crystal & case & theory & remark & indium-115 quadrupolar coupling C_Q [MHz] \\
\hline
amorphous InGaZnO4 of low density (5.24 g/cm³) & In atom (bonded to 5 O; 3.29 Å from the defect) at an O vacancy holding one H (charge -1; as H on metal; the missing O was bonded to 1 In, 1 Ga and 1 Zn; nearest metals Ga at 1.8 Å, Zn at 2.1 Å, In at 2.3 Å, Zn at 2.9 Å and Zn at 3.2 Å) & LAK on r2SCAN geometries & such values missed their lab check, which had only other elements; a learned potential made the glass; it may ionize in a larger cell; metals trap two of the electrons, and in HSE06 such forms are almost never as stable as charge +1; the sign means little, as η is near 1 & 178 \\